First-principles data

With r2SCAN meta-GGA, we obtain for amorphous TiN with one Ti atom replaced by Bi (mean over sites) (remark: a learned potential made the glass) an atoms-in-molecules (AIM) charge on Bi of 0.51 e, a Bader atomic volume of Bi of 22.4 Å³, a Bi magnetic moment of 0 μ_B and a nearest-neighbor distance of Bi of 2.29 Å.